Calculated properties

compound; space group; case; theory; result
monoclinic SrZn₂F₆; C2/m, no. 12; under biaxial strain of -1.2% in the (001) plane; r2SCAN; "lattice parameter a 10.06 Å; length of lattice vector b 3.962 Å; lattice constant c 7.405 Å; calculated density 4.240 g/cm^3; average nearest-neighbor distance ⟨dNN⟩ 2.037 Å; shortest Zn nearest-neighbour distance 1.969 Å"
tetragonal Ba₂InO₃F; P4/nmm, no. 129; -; HSE06; "lattice parameter a 4.172 Å; lattice constant c 13.95 Å; calculated density 6.245 g/cm^3; average nearest-neighbor distance ⟨dNN⟩ 2.339 Å"